At the B3LYP-D4/C-PCM level, the first transition state in the aqueous cleavage of the Al-Sb bond of AlCl2(H2O)-SbH2 (a cluster model of AlSb) by OH⁻ (3 further explicit waters, etchant at 1 mol/L, hydrolysis; at this point: Al-Sb breaks) shows a Al-Sb distance (bond to the leaving group) of 3.469 Å and a magnitude of the imaginary frequency of 104 cm-1.